{"compound": "Fe2HfTiO6", "space_group": "R3", "method": "MACE-MPA-0 (machine-learned potential)", "mean atomic volume [Å³/atom]": 12}
{"compound": "ordered Ge0.5Si2.5N4", "space_group": "R-3m, #166", "system": "at 3 GPa", "method": "GGA-PBE", "change in cell volume [%]": -1.044}